Calculated properties

According to r²SCAN+rVV10, Fm-3m NdSb(100) on Pbam Ca2SnO4(101) has a shortest interatomic distance across the interface of 2.27 angstrom and an interface dipole potential of 1.36 eV. According to r²SCAN+rVV10 with HSE06 band edges, Fm-3m KBr(100) on Fm-3m AgBr(100) has a band offset VBM(KBr) − VBM(AgBr) of -1.19 eV and a band offset CBM(KBr) − CBM(AgBr) of 2.38 eV. According to r²SCAN+rVV10, a C2/m Pt3Si(10-1)/Pnnm PtO2(100) stack has a shortest interatomic distance across the interface of 1.67 angstrom and an interface dipole potential of -1.55 eV. At the r²SCAN+rVV10 with HSE06 band edges level, the Cmme Pb2OClF(001)/Fm-3m Li2O(111) heterojunction shows a band offset VBM(Pb2OClF) − VBM(Li2O) of -1.62 eV and a band offset CBM(Pb2OClF) − CBM(Li2O) of -4.95 eV. According to r²SCAN+rVV10 with HSE06 band edges, the P2/c NiWO4(120)/C2/c BiVO4(010) heterojunction has a band offset VBM(NiWO4) − VBM(BiVO4) of 0.107 eV and a band offset CBM(NiWO4) − CBM(BiVO4) of 0.855 eV. According to r²SCAN+rVV10 with HSE06 band edges, the R-3m CuGaO2(01-12)/Fm-3m MgO(100) heterojunction has a band offset VBM(CuGaO2) − VBM(MgO) of 2.12 eV and a band offset CBM(CuGaO2) − CBM(MgO) of -2.13 eV. According to DFT-r2SCAN, the interface between Au3Ni and a-HfO2 (remark: a learned potential made the glass) has a work function of the separated electrode of 5.00 eV and an unrelaxed W_ad of 0.907 J/m². According to r²SCAN+rVV10, P63/mmc C(0001) on Fm-3m CsH(100) (remark: this method failed a lab check: work of separation) has an ideal work of separation (W_sep) of 0.271 J/m². According to r²SCAN+rVV10, a P6/mmm YGa2(11-20)/P63mc PbI2(0001) [4H polytype] stack (remark: this method failed a lab check: work of separation) has an ideal work of separation (W_sep) of 0.389 J/m². At the r²SCAN+rVV10 level, MoN(10−10) (δ-MoN structure) with a Pb(001) overlayer shows a separation work of 0.900 J/m², a work of adhesion (limited to the metal's work of cohesion) of 0.901 J/m², a Young's contact angle of 21.4 deg and an interfacial separation of 2.18 angstrom. At the r²SCAN+rVV10 with HSE06 band edges level, a P21/m Ta2Se3(10-1) contact to Pmc21 AlInN2(010) [wurtzite (10-10)] (remark: this method failed a lab check: a barrier's change between two metals on one substrate) shows a Schottky barrier height for electrons of 1.12 eV and a Schottky barrier height for holes of 1.39 eV. According to r²SCAN+rVV10 with HSE06 band edges, monolayer MoTe2 on Pt(100) (remark: this method failed a lab check: a barrier's change between two contacts, against spectra) has a Schottky barrier height for electrons of 0.814 eV and a Schottky barrier height for holes of 0.562 eV. According to r²SCAN+rVV10, a Pm-3m LiTl(111)/R-3c Ga2O3(0001) stack (remark: this method failed a lab check: work of separation) has an ideal work of separation (W_sep) of 2.09 J/m². According to DFT-r2SCAN, Y3ScO6 (space group No. 148) has a bulk modulus B of 156 GPa. At the r²SCAN+rVV10 level, 1L-LaOI/1L-WSi2N4 shows an interlayer binding energy of 14.3 meV Å⁻², an interlayer spacing of 3.55 angstrom and an interface dipole energy of 0.0499 eV. At the HSE06 with spin–orbit coupling level, ZnSe/ZnS0.5625Te0.4375 grown on ZnSe(001) shows a band offset CBM(ZnS0.5625Te0.4375) − CBM(ZnSe) of 0.324 eV, a band offset VBM(ZnSe) − VBM(ZnS0.5625Te0.4375) of -0.450 eV, a calculated E_g(ZnSe) of 2.32 eV and a calculated E_g(ZnS0.5625Te0.4375) of 2.20 eV. According to r²SCAN+rVV10, Fm-3m CoSi2(111) on P63/mcm Sc5Si3(0001) has an ideal work of separation (W_sep) of 2.78 J/m², a shortest interatomic distance across the interface of 2.52 angstrom and a ΔΦ (CoSi2 relative to Sc5Si3) of 2.72 eV. At the DFT-r2SCAN level, HfSi3 on amorphous Al2O3 (remark: a learned potential made the glass) shows a work function of the separated electrode of 4.31 eV and an unrelaxed W_ad of 1.36 J/m². According to r²SCAN+rVV10, a Cmc21 Y3GaO6(110)/Pnma YAlO3(001) stack has an ideal work of separation (W_sep) of 2.49 J/m², a shortest interatomic distance across the interface of 1.95 angstrom and an interface dipole potential of -1.39 eV. At the r²SCAN+rVV10 level, an I41/a BaWO4(101)/R-3m Sb2Te3(0001) stack shows an ideal work of separation (W_sep) of 0.278 J/m², a shortest interatomic distance across the interface of 3.24 angstrom and an interface dipole potential of -0.434 eV. At the r²SCAN+rVV10 level, Mg-ended KMgF3(001) (cubic perovskite structure) with an Ag(001) overlayer (remark: this method failed a lab check: a work of adhesion's change between two substrates) shows a separation work of 0.470 J/m², a work of adhesion (limited to the metal's work of cohesion) of 0.473 J/m² and a Young's contact angle of 129 deg. According to r²SCAN+rVV10 with HSE06 band edges, 1L-WTeSe/1L-WSSe (remark: this method failed a lab check: barrier for holes) has a band offset VBM(WSSe) − VBM(WTeSe) of 0.157 eV. At the r²SCAN+rVV10 with HSE06 band edges level, F-43m ZnSe(110) on Fd-3m Si(110), fit 3 shows a band offset VBM(ZnSe) − VBM(Si) of -1.07 eV and a band offset CBM(ZnSe) − CBM(Si) of 0.155 eV. In experiments on the interface of Si with ZnSe, the valence band offset is 1.25 eV (Si's edge is the higher, amorphous Si on cleaved ZnSe, photoemission) and the conduction band offset is 0.22 eV (ZnSe's edge is the higher, amorphous Si on cleaved ZnSe, photoemission). At the r²SCAN+rVV10 with HSE06 band edges level, the R3c BiFeO3(11-20)/F-43m ZnSe(110) heterojunction shows a band offset VBM(BiFeO3) − VBM(ZnSe) of -1.28 eV and a band offset CBM(BiFeO3) − CBM(ZnSe) of -0.240 eV.